According to r2SCAN meta-GGA, Al substitution for Si at the (111) TB in MnP-type NiSi (most energetically favourable site, 1 impurity atom per 1.14 nm²) has a minimum Al-Ni distance from the solute of 2.38 angstrom, a minimum Al-Si distance from the solute of 2.64 angstrom, a Bader charge of solute Al of 1.96 e and a volume of the Voronoi polyhedron around the Al solute of 13.3 Å^3.